First-principles data

| crystal | space group | system | measured | method | remark | theoretical band gap E_g [eV] |
|---|---|---|---|---|---|---|
| Rb2CdSnTe4 | I-42m | - | - | LC-ωPBE | - | 6.03 |
| Ti5GeSb2(101) surface | I4/mcm | slab thickness = 6.9 Å | - | r2SCAN+D3(BJ)-ATM | - | 0.00 |
| CoNi3 | Imm2 | (100) surface, 3.7 Å film | - | PBEsol+DMFT | - | 0.00 |
| YAu3 | Pmmn | (001) surface, 15.3 Å film | - | HSE06 hybrid DFT | - | 0.00 |
| HfMnIr2 | Fm-3m | (110) surface, 6.7 Å film | - | PBEsol+DMFT | - | 0.00 |
| niobium nickel germanide (NbNiGe) | Pnma | (100) face, slab thickness = 6.2 Å | - | HSE06 hybrid DFT | - | 0.00 |
| B2NP | Pmn2_1 | - | - | r2SCAN+D3(BJ)-ATM | - | 0.53 |
| intermetallic MoWPd2Pt2 | Pmm2 | - | - | mBEEF | - | 0.00 |
| magnesium rhodium aluminum silicide (Mg3RhAl3Si2) | P-62m | (10-10) face, slab thickness = 5.8 Å | - | r2SCAN meta-GGA | - | 0.00 |
| manganese zirconium tungsten oxide (Mn2ZrWO8) | Cmmm | (010) face, slab thickness = 10.5 Å | - | r2SCAN+rVV10 | not the ground state | 0.48 |
| Y2Ge3N4O3 | - | film, in (100) orientation,, thickness: approx. 8 Å, indexing: ordered cell, substitution: Sb for outermost N | - | DFT-LDA | doubtful: the gap is so narrow that the bands may be crossed or inverted | 0.07 |
| gallium aluminum sulfide (GaAlS3) | Pnma | - | - | HSE06 hybrid DFT | - | 3.83 |
| Mn2Hg5 | P4/mbm | - | - | HSEsol | - | 0.00 |
| indium cobalt nickel antimonide (In2CoNiSb2) | R3m | (11-20) face, slab thickness = 8.7 Å | - | HSE06 hybrid DFT | - | 0.00 |
| Ag2HgGeS3Se(010) surface | Cm | slab thickness = 15.9 Å | - | HISS+SOC | - | 2.11 |
| intermetallic Hf4CuGa(101) surface | P4/mcc | slab thickness = 6.1 Å | - | BEEF-vdW | - | 0.00 |
| tantalum platinum silicide (TaPt2Si3) | - | film, in (010) orientation,, thickness: approx. 9 Å, indexing: ordered cell, substitution: Hf for outermost Ta | - | DFT-LDA | - | 0.00 |
| intermetallic RhIn2(111) surface | Fm-3m | slab thickness = 10.9 Å | - | HSE06 hybrid DFT | - | 0.00 |
| intermetallic HfFeNi4 | R3m | - | - | PBEsol+DMFT | - | 0.00 |
| intermetallic IrPt4Pd3(100) surface | I4/mmm | slab thickness = 3.9 Å | - | r2SCAN meta-GGA | - | 0.00 |
| intermetallic Ni12AlAgCu2 | P-1 | - | - | r2SCAN+rVV10 | - | 0.00 |
| francium cadmium phosphide (FrCdP) | P4/nmm | (100) face, slab thickness = 6.7 Å | - | HSEsol+SOC | - | 0.85 |
| Si (elemental silicon) | - | (311) face, H-capped slab of thickness 16.4 Å | bulk Si (cubic, Fd-3m): band gap 1.12 eV (298 K) | DFT-LDA | - | 0.81 |
| manganese cobalt oxide (MnCoO4) | C2/m | two-dimensional (2D) nanosheet, 1 layer thick | - | HSE06+D3(BJ) | - | 2.77 |